{"compound": "NiRu₂W", "space_group": "P4/mmm, #123", "method": "HSE06 hybrid DFT", "electronic density of states near the Fermi level (within about 0.2 eV) [states/eV per atom]": 0.336, "⟨vF⟩ [10⁵ m/s]": 7.153, "GH [GPa]": 175.8, "modulus of elasticity (Hill average) [GPa]": 447.0, "C11 [GPa]": 516.9, "C12 [GPa]": 179.1}
{"compound": "Ta2Nb7", "space_group": "C2/m", "system": "+1% biaxial strain in the (100) plane", "method": "optB88-vdW", "electronic density of states near the Fermi level (within about 0.2 eV) [states/eV per atom]": 1.487}
{"compound": "L12 Ru₃Nb", "space_group": "Pm-3m, #221", "method": "DFT-LDA", "electronic density of states near the Fermi level (within about 0.2 eV) [states/eV per atom]": 1.040, "⟨vF⟩ [10⁵ m/s]": 5.104}
{"compound": "AuMoNbTa", "space_group": "F-43m, #216", "method": "r2SCAN meta-GGA", "electronic density of states near the Fermi level (within about 0.2 eV) [states/eV per atom]": 0.762, "⟨vF⟩ [10⁵ m/s]": 4.009, "isotropically averaged Drude plasma energy [eV]": 4.423, "product of resistivity and electron mean free path, averaged over directions [10⁻¹⁶ Ω m²]": 10.54}
{"compound": "IrZr₂", "space_group": "I4/mcm, #140", "system": "[100], [001] shear strain component = +1.5%", "method": "DFT (PBEsol)", "electronic density of states near the Fermi level (within about 0.2 eV) [states/eV per atom]": 1.197, "energy difference ΔE with respect to the unstrained lattice [meV per atom]": 0.467, "shear stress τ [GPa]": 0.513}
{"compound": "Fe₂BaC₂", "space_group": "I4/mmm, #139", "system": "biaxially strained by +3% in the (001) plane", "method": "HSE06 hybrid DFT", "electronic density of states near the Fermi level (within about 0.2 eV) [states/eV per atom]": 0.186, "energy difference ΔE with respect to the unstrained lattice [meV per atom]": 32.45, "average in-plane stress (σxx + σyy)/2 (tensile > 0) [GPa]": 12.15}
{"compound": "Ti2Ni3Al", "space_group": "P4/mmm", "method": "BLYP", "electronic density of states near the Fermi level (within about 0.2 eV) [states/eV per atom]": 1.046}
{"compound": "Ir₃WTi₄", "space_group": "I4/mmm, #139", "method": "HISS", "electronic density of states near the Fermi level (within about 0.2 eV) [states/eV per atom]": 0.407}
{"compound": "In₃Ni₂Co", "space_group": "P4/mmm, #123", "method": "r2SCAN meta-GGA", "electronic density of states near the Fermi level (within about 0.2 eV) [states/eV per atom]": 0.435, "spin polarisation near the Fermi level [%]": -22.43, "largest local magnetic moment (spin contribution) [μ_B]": 1.312}
{"compound": "L21 MnFe2Ga", "space_group": "Fm-3m", "method": "DFT-LDA", "remark": "not the ground state", "electronic density of states near the Fermi level (within about 0.2 eV) [states/eV per atom]": 0.511, "⟨vF⟩ [10⁵ m/s]": 1.412, "spin polarisation near the Fermi level [%]": 76.06, "largest local magnetic moment (spin contribution) [μ_B]": 2.164}
{"compound": "Cu₃AsTe₄", "space_group": "I-42m, #121", "method": "HSE06 hybrid DFT", "electronic density of states near the Fermi level (within about 0.2 eV) [states/eV per atom]": 0.139}
{"compound": "Cu₄AgNb", "space_group": "F-43m, #216", "method": "DFT (PBEsol)", "electronic density of states near the Fermi level (within about 0.2 eV) [states/eV per atom]": 0.472}
{"compound": "TiAu2Zn", "space_group": "Fm-3m", "method": "WC", "electronic density of states near the Fermi level (within about 0.2 eV) [states/eV per atom]": 0.546, "⟨vF⟩ [10⁵ m/s]": 4.787}
{"compound": "Hf₂BTe", "space_group": "R-3m, #166", "method": "r2SCAN meta-GGA", "electronic density of states near the Fermi level (within about 0.2 eV) [states/eV per atom]": 0.386, "⟨vF⟩ [10⁵ m/s]": 5.480, "isotropically averaged Drude plasma energy [eV]": 4.172, "intraband plasma energy for polarisation parallel to the basal plane [eV]": 4.992, "ħω_p,c [eV]": 1.539, "product of resistivity and electron mean free path, averaged over directions [10⁻¹⁶ Ω m²]": 16.47}
{"compound": "W2VMo", "space_group": "Fm-3m", "method": "TPSS", "electronic density of states near the Fermi level (within about 0.2 eV) [states/eV per atom]": 0.461, "⟨vF⟩ [10⁵ m/s]": 6.838}
{"compound": "Mo2RhCo", "space_group": "Pmmm", "system": "+3.6% uniaxial strain along [001]", "method": "r2SCAN meta-GGA", "electronic density of states near the Fermi level (within about 0.2 eV) [states/eV per atom]": 0.598, "⟨vF⟩ [10⁵ m/s]": 4.662, "uniaxial normal stress (compression negative) [GPa]": 13.32}
{"compound": "SnCu₄Mg", "space_group": "F-43m, #216", "method": "HSE06 hybrid DFT", "electronic density of states near the Fermi level (within about 0.2 eV) [states/eV per atom]": 0.123}
{"compound": "CoIrYSi₂", "space_group": "I-4m2, #119", "system": "same cell size and shape as CaIrCoSi₂", "method": "r2SCAN meta-GGA", "electronic density of states near the Fermi level (within about 0.2 eV) [states/eV per atom]": 0.362, "isotropically averaged Drude plasma energy [eV]": 4.166, "intraband plasma energy for polarisation parallel to the basal plane [eV]": 3.550, "ħω_p,c [eV]": 5.184, "product of resistivity and electron mean free path, averaged over directions [10⁻¹⁶ Ω m²]": 16.83, "basal-plane ρλ [10⁻¹⁶ Ω m²]": 20.98}
{"compound": "Ba2Cu2In", "space_group": "Immm", "method": "DFT (PBEsol)", "electronic density of states near the Fermi level (within about 0.2 eV) [states/eV per atom]": 0.662, "GH [GPa]": 15.68, "modulus of elasticity (Hill average) [GPa]": 41.23, "Hill-averaged Poisson ratio": 0.315, "longitudinal wave speed cL in a polycrystal [km s⁻¹]": 3.001, "speed of sound (shear waves, polycrystal) [km s⁻¹]": 1.560}
{"compound": "GaAgAu₅", "space_group": "P4/mmm, #123", "method": "r2SCAN+rVV10", "remark": "doubtful", "electronic density of states near the Fermi level (within about 0.2 eV) [states/eV per atom]": 0.325}
{"compound": "Nb₄B₂SnS", "space_group": "P-6m2, #187", "method": "MS2", "electronic density of states near the Fermi level (within about 0.2 eV) [states/eV per atom]": 0.392}
{"compound": "Al₃Ni₅", "space_group": "Cmmm, #65", "system": "biaxially strained by +2% in the (010) plane", "method": "r2SCAN+rVV10", "electronic density of states near the Fermi level (within about 0.2 eV) [states/eV per atom]": 0.452, "energy difference ΔE with respect to the unstrained lattice [meV per atom]": 6.831, "average in-plane stress (σxx + σyy)/2 (tensile > 0) [GPa]": 4.654}
{"compound": "Pb₅Sb₂OTe", "space_group": "P4/mmm, #123", "method": "DFT (PBEsol)", "electronic density of states near the Fermi level (within about 0.2 eV) [states/eV per atom]": 0.178, "GH [GPa]": 20.51, "modulus of elasticity (Hill average) [GPa]": 54.26, "C11 [GPa]": 93.35, "C12 [GPa]": 32.59, "C13 [GPa]": 23.61}
{"compound": "Sc₂GeTe", "space_group": "R3m, #160", "method": "r2SCAN meta-GGA", "electronic density of states near the Fermi level (within about 0.2 eV) [states/eV per atom]": 0.181, "⟨vF⟩ [10⁵ m/s]": 3.954, "isotropically averaged Drude plasma energy [eV]": 1.833, "intraband plasma energy for polarisation parallel to the basal plane [eV]": 1.581, "ħω_p,c [eV]": 2.252, "product of resistivity and electron mean free path, averaged over directions [10⁻¹⁶ Ω m²]": 69.46}
{"compound": "L10 CuAu", "space_group": "P4/mmm, #123", "system": "+2% uniaxial deformation along [110]", "method": "HSE06 hybrid DFT", "remark": "doubtful: it relaxed to a cell whose proportions differ from the given one's by over 8%", "electronic density of states near the Fermi level (within about 0.2 eV) [states/eV per atom]": 0.222, "⟨vF⟩ [10⁵ m/s]": 11.57, "energy difference ΔE with respect to the unstrained lattice [meV per atom]": 2.484, "uniaxial normal stress (compression negative) [GPa]": 2.075}
{"compound": "ZrHfCN", "space_group": "R3m, #160", "method": "r2SCAN+SOC", "electronic density of states near the Fermi level (within about 0.2 eV) [states/eV per atom]": 0.234, "⟨vF⟩ [10⁵ m/s]": 8.769}
{"compound": "SnZnTi₂", "space_group": "P4/mmm, #123", "method": "r2SCAN+rVV10", "electronic density of states near the Fermi level (within about 0.2 eV) [states/eV per atom]": 0.672, "⟨vF⟩ [10⁵ m/s]": 4.013}
{"compound": "HfS", "space_group": "P63/mmc", "system": "on the lattice of TiS", "method": "HSEsol", "electronic density of states near the Fermi level (within about 0.2 eV) [states/eV per atom]": 0.277, "⟨vF⟩ [10⁵ m/s]": 5.277}
{"compound": "Ti4PAsBi2", "space_group": "P2/m", "method": "r2SCAN+SOC", "electronic density of states near the Fermi level (within about 0.2 eV) [states/eV per atom]": 0.607}
{"compound": "NiPtSi", "space_group": "F-43m, #216", "method": "WC", "electronic density of states near the Fermi level (within about 0.2 eV) [states/eV per atom]": 0.521, "⟨vF⟩ [10⁵ m/s]": 5.560}
{"compound": "TiNbSnC", "space_group": "P-6m2", "method": "r2SCAN meta-GGA", "electronic density of states near the Fermi level (within about 0.2 eV) [states/eV per atom]": 0.576}
{"compound": "RuZrN", "space_group": "P4/nmm, #129", "method": "BLYP", "electronic density of states near the Fermi level (within about 0.2 eV) [states/eV per atom]": 0.796}